DFT results

With r2SCAN ΔSCF on r2SCAN+rVV10 geometries, we obtain for a surface Hf atom (bonded to 5 O, and to F of the adsorbate; 0.9 Å below the adsorbate-free surface's top heavy atom; Hf-O 1.92 to 2.41 Å, Hf-adsorbate F 2.08 Å) beside reacted hexafluorobutadiene (split into C4F4 (on Hf and O) and 2 × F (on Hf)) on bare monoclinic HfO2(001) (coverage 0.95 per nm²) (remark: its lab check passed, but had no case like this; the surface is metastable, as it has a lower form; its calibration, in a metal, may not carry over; other products may be lower; less sure for a transition metal in a compound) a Hf 4f7/2 core-level binding energy (CLBE, from the surface's pre-adsorption vacuum level, aligned to one measured peak) of 22.43 eV.